Task: estimate the PBE+U result for AlVFeO4 (space group Imma).
Answer: atomic volume 10.7 Å3/atom

Q: What does HSE06 give for 1T-SnSSe (+2.4% [11-20] uniaxial strain)?
A: The theoretical lowest direct band-gap energy E_dir is 1.787 eV.